[HISS] Si2CN4 [Aea2], -1.2% uniaxial strain along [100]: theoretical band gap = 6.52 eV
[HSE06 hybrid DFT] Al4In2P5As [P3m1, trigonal], in the In2Al4P5Sb lattice: theoretical band gap = 1.95 eV
[HSE06 hybrid DFT] RhAl (rhodium aluminide) [P4mm, tetragonal]: theoretical band gap = 0.00 eV
[AM05] SeO2 (selenium dioxide) [P4_12_12, tetragonal]: theoretical band gap = 2.59 eV